DFT results

At the GGA-PBEsol level, a neutral vacancy on the cesium sublattice (V_Cs) (site 2 of 2) in Br₅Cs₃Li₂ (Imm2) (30-site supercell) (remark: doubtful: it relaxed to a cell whose proportions differ from the given one's by over 8%) shows a net spin magnetisation per cell of 0.657 μB and a largest atomic spin magnetic moment of 0.099 μB.
According to GGA-PBEsol, a neutral sodium antisite on the tin site (Na_Sn) (3-fold site) in Cl₆KNaSn₂ (R3) (30-site supercell) (remark: doubtful: the moment doesn't fit the electron count, so bands are partly filled on this k-mesh) has a net spin magnetisation per cell of 0.556 μB and a largest atomic spin magnetic moment of 0.124 μB.